DFT results

| crystal | space group | functional | calculated band gap [eV] | observed |
|---|---|---|---|---|
| Ca1 O6 Ta2 | P4/mmm, #123 | r2SCANh | 3.42 | Ca1 O6 Ta2 (phase not stated): band gap = 4.0 eV |
| Na3 S2 Se2 V1 | Cmm2, #35 | r2SCAN meta-GGA | 1.97 | - |